Computed values

LAK gives a nanosheet of B2NSb (+1.5% in-plane biaxial strain) an ionisation energy of 4.6 eV.
optB88-vdW gives a nanosheet of GeBiSbSe4 an ionisation energy of 5.6 eV.
r²SCAN gives a nanosheet of SnSSe (remark: doubtful) an ionisation energy of 6.7 eV.
r²SCAN predicts that a sheet of ZrSnSSe3 has an ionisation energy of 6.2 eV.
PBEsol+D3(BJ) predicts that a nanosheet of SnS2 (tin disulfide) has an ionisation energy of 6.7 eV.
HSE12s predicts that a nanosheet of GeSb2Se4 (remark: doubtful) has an ionisation energy of 5.1 eV.
r²SCAN gives a sheet of GeSbGaTe4 (remark: doubtful) an ionisation energy of 4.7 eV.
r²SCAN gives a sheet of WMoS3Te (+1.6% biaxial strain in its plane) (remark: doubtful) an ionisation energy of 5.9 eV.
PBEsol+U predicts that a nanosheet of AmOBr (americium oxybromide) (+0.75% in-plane biaxial strain) has an ionisation energy of 6.5 eV.
GGA-PBEsol gives a nanosheet of tin zinc selenide (SnZnSe2) (+1.2% in-plane biaxial strain) (remark: doubtful) an ionisation energy of 5.4 eV.
AM05 predicts that a nanosheet of tin indium bismuth telluride (SnInBiTe4) (+2% uniaxial strain along the shortest lattice vector) (remark: doubtful) has an ionisation energy of 5.1 eV.
r2SCAN+rVV10 gives a nanosheet of TiCl3 (titanium trichloride) an ionisation energy of 5.7 eV.